Computed values

Q: What does r2SCAN+rVV10 give for P63/mmc Er(0001) on Aea2 Si2CN4(100)?
A: The d$_{min}$ (film–substrate) is 2.21 Å and the interfacial dipole energy is -0.63 eV.

Task: estimate the r2SCAN+rVV10 result for I4/mcm Ta5Si3(110) on R-3c AlF3(01-12).
Answer: d$_{min}$ (film–substrate) 2.02 Å and interfacial dipole energy -1.13 eV